| Compound | Symmetry | System | Functional | Near-Fermi-level density of states (DOS, window half-width ≈ 0.4 eV) [states/eV per atom] |
|---|---|---|---|---|
| Ag₂ZnAsS₄ | I4̄ | Va_{Ag}× defect (site 1 of 2), 32-atom supercell | HSE12s | 0.298 |